Compound, Space group, Case, Method, Remark, Result
C18H14O2Se2, P-1, +1.5% biaxial strain in the (001) plane, r2SCAN+D3(BJ), -, cell volume per atom 11 Å³/atom
Pd3IrFe4, P4/mmm, -, PET-OMat-S (machine-learned potential), -, cell volume per atom 14 Å³/atom
RuMnBr6, C2/m, ε_biax = -2.4% in the (010) plane, HSE06, -, max. atomic spin moment ms 4.502 Bohr magnetons
Al4B3As7, R3m, -, r²SCAN, -, heat of formation -0.2 eV/atom
ordered Hf0.5Zr0.5N, C2/m, -, PET-OMAD-S (machine-learned potential), -, cell volume per atom 12 Å³/atom
ZrMgNa2SeS3, Pm, -, PBEsol, -, orientationally averaged effective hole mass (harmonic average) 0.594 m_0; shear modulus (VRH average) 30.77 GPa; isotropic Young's modulus in the Voigt–Reuss–Hill (VRH) scheme 76.64 GPa; Hill-averaged Poisson ratio 0.245; polycrystalline longitudinal elastic wave velocity vl 5.173 km s⁻¹
HfMo2CrN4, P-6m2, P-6m2 order with 14% unlike pairs, MGGAC, -, density of electronic states g(E) within roughly 0.4 eV on either side of the Fermi level 0.329 states/eV per atom; spin polarization near the Fermi level 4.16 %; max. atomic spin moment ms 2.637 Bohr magnetons
VBaO3, P21/m, -, HSE06, -, max. atomic spin moment ms 0.990 Bohr magnetons
CdSn2S3, I4/mmm, -, rVV10, without LO-TO splitting, top zone-centre optical mode 241 cm^-1
Ga6In6NiGd4, Im-3m, -, PBE+U, -, heat of formation -0.4 eV/atom
PbCo2Fe, Fm-3m, at the lattice parameters of FeCo2Ga, BEEF-vdW, -, density of electronic states g(E) within roughly 0.2 eV on either side of the Fermi level 1.516 states/eV per atom; average band velocity magnitude at EF 1.713 10⁵ m/s; spin polarization near the Fermi level -76.71 %; elastic stiffness coefficient c11 306.7 GPa; elastic stiffness coefficient c12 332.2 GPa; elastic stiffness coefficient c44 97.79 GPa
Co3V, P63/mmc, -, HISS, -, density of electronic states g(E) within roughly 0.4 eV on either side of the Fermi level 0.277 states/eV per atom